Computed values

cubic Mo [Im-3m], interstitial O paired with Mg substituting for Mo, 108-site supercell, 2.20 Å apart, sharing 4 host neighbours, O beside 5 Mo | RPBE on rescaled r²SCAN geometries (remark: not checked against measurements; the interaction reaches far, so further shells and periodic images may matter) | binding energy E_b (positive values indicate an attractive interaction) 0.739 eV
CpH adsorbed on Al/Cu-terminated η2-CuAl(001) (axes b < c < a) | r²SCAN+rVV10//rev-vdW-DF2 (remark: the same calculation in rev-vdW-DF2 missed its lab check) | adsorbate binding energy (negative = attractive) -1.73 eV | formation energy ΔE_f with respect to gaseous CH4 and H2 5.03 eV
tetragonal Nb4N3 [I4/mmm], Li in solid solution, rich limits set by the pure elements or spontaneous vacancies, ignoring other compounds | optB86b-vdW on r²SCAN geometries (remark: the same calculation in r2SCAN missed its lab check) | Nb-rich equilibrium activation enthalpy of diffusion via V_Nb, with its most stable site as the zero of energy 5.45 eV | N-rich equilibrium activation enthalpy of diffusion via V_Nb, with its most stable site as the zero of energy 3.44 eV
3C-SiC (F-43m) with Tl on 3.12% of the Si sites (1.5×10²¹ cm⁻³), periodic array of neutral dopants, at the undoped r2SCAN lattice, no spin-orbit coupling | r2SCAN (remark: not checked against measurements; its carriers are neither clearly free nor bound) | net magnetisation per impurity atom 0.95 μ_B | magnetisation projected onto the Tl atom 0.07 μ_B | magnetic moment μ_NN on the neighbors of Tl 0.26 μ_B